Compound; Symmetry; Case; Functional; Remark; Result
BaScTe3; No. 12; (110) face, film thickness 11.0 Å; HSE06; doubtful: it includes the strain energy of another functional's geometry; surface formation energy 0.2 J/m2
Pb5Se2Te3; No. 12; indium substituting for lead (next to 6 Se), 1/15 substitution; BEEF-vdW; doubtful: it includes the strain energy of another functional's geometry; substitutional energy 0.7 eV
CdZn2S2Te; No. 156; neutral antisite zinc on the cadmium sublattice, relative to the pure elements, supercell of 24 atoms; HSE06; doubtful: it includes the strain energy of another functional's geometry; defect formation energy -0.3 eV
Sn4SSe7; No. 8; 2D form, N = 2 layers; rVV10; doubtful; ionisation energy 6.1 eV